r²SCAN on HSE06 geometries gives Mg replacing Al adjacent to C replacing Al (Mg_Al–C_Al) in α-alumina (charge +3, spin 3/2, about C1 symmetry, nucleus: O with 3 Al at 1.87 to 2.01 Å, 2.75 Å from the atom with the most spin) (remark: the ground state is unsure; in a test radical the isotropic part was over 25% off the all-electron value) an isotropic ¹⁷O hyperfine coupling a of -29.5 MHz and an axial ¹⁷O hyperfine coupling b (A∥ = a + 2b) of -33.3 MHz.

PBEsol on HSE06 geometries gives Ti replacing Hf adjacent to C replacing O (Ti_Hf–C_O) in HfZrO4 (HZO) [Pc] (polar orthorhombic phase, Hf and Zr in alternate (001) planes, charge -1, spin 1/2, on the O site with 2 Hf and 1 Zr at a mean 2.11 Å, about C1 symmetry, nucleus: O with 1 Hf at 2.02 Å, 1 Ti at 2.09 Å and 1 Zr at 2.14 Å, 2.67 Å from the atom with the most spin) (remark: this charge is never the stable one) an isotropic ¹⁷O hyperfine coupling a of -7.84 MHz, an axial ¹⁷O hyperfine coupling b (A∥ = a + 2b) of -7.64 MHz, a quadrupole coupling eQVzz/h of ¹⁷O of 1.33 MHz and a net spin on the atom (in its Voronoi cell) of 0.049 electrons.